Computed values

An F atom (bonded to Ga of the surface) of reacted XeF2 (split into Xe (with no bond to the surface), F (on Ga) and F (on As)) on bare GaAs(110) (coverage 0.74 per nm²) was studied in r2SCAN+rVV10 (remark: other products may be lower), where its F–Ga bond length to the surface equals 1.78 Å and its height above the topmost non-hydrogen atom of the adsorbate-free surface equals 1.2 Å.